formula; system; method; remark; result
a bilayer of α-In2Se3-type Ga2Te3 (fourfold side down) on α-In2Se3-type Ga2Te3 (fourfold side up) sliding from AcBbA BcCaB to AcBbA CaAbC stacking; sites lettered from the bottom, anions in capitals; DFT-LDA; "not checked against measurements; rough, as the gap is nearly or fully closed; a layer's own planes slip at some shifts, so it may keep its form only by symmetry; the LDA lacks long-range dispersion"; interlayer E_bind 10.76 meV/Å^2
5-layer WSe2 with AbA BcB CaC AbA BaB stacking; stacking sequence read from the bottom up, capital letters denote anions; rev-vdW-DF2; "not checked against measurements; sensitive to the choice of valence shells"; interlayer binding energy per interface 22.64 meV/Å^2
bilayer of PtSSe (S-Pt-Se from the bottom) on PtSSe (Se-Pt-S from the bottom) sliding from AcB CaB to AcB AbC stacking; stacking sequence read from the bottom up, capital letters denote anions; DFT-LDA; "not checked against measurements; the LDA lacks long-range dispersion"; interlayer E_bind 16.60 meV/Å^2
5-layer stack of H-MoTe2 in AbA BcB CaC BcB CaC stacking; stacking sequence read from the bottom up, capital letters denote anions; DFT-LDA; "not checked against measurements; the LDA lacks long-range dispersion"; interlayer binding energy per interface 13.63 meV/Å^2
bilayer of GaSe-type GaInSe2 (Se-In-Ga-Se from the bottom) on ZrSe2 sliding from AbC AccA to AbC BaaB stacking; anion positions in capital letters, lowest plane first, strained to remove the lattice mismatch; optB86b-vdW; "not checked against measurements; sensitive to the choice of valence shells"; "interlayer binding energy (in AbC AccA stacking) 20.80 meV/Å²; E_barrier for interlayer sliding out of AbC AccA stacking 23.20 meV per unit cell; area-normalized sliding barrier for sliding away from AbC AccA stacking 1.830 meV/Å^2; per-cell sliding energy barrier out of AbC BaaB stacking 6.32 meV per unit cell; ideal interlayer shear strength for sliding from AbC AccA stacking 350 MPa"
bilayer of α-In2Se3-type Al2Se3 (fourfold side down) on α-In2Se3-type Al2Se3 (fourfold side up) sliding from AcBbA BaAcB to AcBbA CbBaC stacking; stacking sequence read from the bottom up, capital letters denote anions; optB86b-vdW; "not checked against measurements; sensitive to the choice of valence shells"; "interlayer binding energy (in AcBbA CbBaC stacking) 19.29 meV/Å²; peak interlayer shear stress (out of AcBbA CbBaC stacking) 295 MPa"